Calculated properties

Compound & Case & Method & Remark & Result \\
\hline
the gas-phase silylation Al(CH3)2Cl + SiH2Cl2 → Al(SiHCl2)(CH3)2 + HCl & - & transition-state theory with Eckart tunneling on PBE0-D3(BJ)//ωB97X-D3(BJ) & not checked against measurements & base-10 logarithm of the limiting high-pressure rate constant k∞ in cm³ molecule⁻¹ s⁻¹ at 100 °C -34.3; base-10 logarithm of the limiting high-pressure rate constant k∞ in cm³ molecule⁻¹ s⁻¹ at 200 °C -30.1; base-10 logarithm of the limiting high-pressure rate constant k∞ in cm³ molecule⁻¹ s⁻¹ at 300 °C -27.3; base-10 logarithm of the limiting high-pressure rate constant k∞ in cm³ molecule⁻¹ s⁻¹ at 400 °C -25.3 \\
bare Ru(0001) substrate & ordered monolayer of the phosphonic acid C4H11O3P (R-PO(OH)2 → RPO3H* + ½ H2, R = butyl), coverage 4.54 molecules nm⁻², 2 per surface cell & optB88-vdW on rev-vdW-DF2 geometries & this kind of calculation missed its lab check; such changes were mostly too negative; noisy by about 0.05 eV & work function change upon coating -2.68 eV \\